First-principles data

Formula, Space group, Case, experiment, Functional, Result
Sc2S3 (scandium(III) sulfide), R-3, -, Sc2S3 (Fddd): formation enthalpy -1171.5 kJ/mol (298 K), DFT-r2SCAN, E_form -2.21 eV atom⁻¹
ordered PtI0.5Br1.5, P1, "-3% biaxial strain in the (001) plane, other dimensions held", -, DFT-PBEsol, strain energy Es 5.157 meV per atom; avg. in-plane stress (+ = tension) -1.060 GPa
Lu2TeSeH2, P-6m2, -, -, DFT-HSE06, calculated bandgap 2.17 eV
MgCd2S3, P3m1, -, -, HSE06@PBE, calculated bandgap 2.55 eV